Computed values

1. Cs3Re3S4I4 (space group #225): hybrid DFT (HSE06) theoretical smallest valence-to-conduction band separation at the same k-point 3.31 eV, theoretical band gap with SOC 2.94 eV, theoretical lowest direct energy gap with spin–orbit effects 2.96 eV
2. SrHCl3 (space group #14): DFT (r2SCAN) bulk/shear modulus ratio 2.49, speed of sound (longitudinal) 3.95 km/s, transverse sound velocity 2.02 km/s, v_m 2.27 km/s, Θ_D 234 K, κ_min 0.54 W/(m K)
3. Sc3NiIr (space group #59): DFT (r2SCAN) mean Bader effective charge Q_B of Sc 1.44 e, mean Bader effective charge Q_B of Ni -1.70 e, mean Bader effective charge Q_B of Ir -2.62 e
4. MgSiO3 (space group Pbcn): DFT (r2SCAN) elastic tensor component C11 242 GPa, elastic tensor component C12 79.7 GPa, elastic tensor component C13 59.7 GPa, elastic tensor component C22 162 GPa, elastic tensor component C23 68.9 GPa, elastic tensor component C33 240 GPa